{"formula": "CaY2ZrO6", "sg": "R3", "xc": "DFT-r2SCAN", "average frequency weighted by the Ca partial VDOS [cm⁻¹]": 238, "average frequency weighted by the Y partial VDOS [cm⁻¹]": 191, "average frequency weighted by the Zr partial VDOS [cm⁻¹]": 229, "average frequency weighted by the O partial VDOS [cm⁻¹]": 400}
{"formula": "trigonal BiInO6W", "sg": "P-31c", "xc": "r2SCAN + SOC", "intrinsic thermopower at 900 K [uV/K]": 71}
{"formula": "trigonal F6Mg2Mn", "sg": "P-31m", "xc": "r2SCAN+U and HSE06", "highest polar longitudinal optical phonon frequency [cm⁻¹]": 594}
{"formula": "Ba2CoTeO6", "sg": "Fm-3m", "xc": "r2SCAN+U", "calculated lowest direct bandgap [eV]": 2.20, "calculated electronic band gap Eg with SOC included [eV]": 2.10}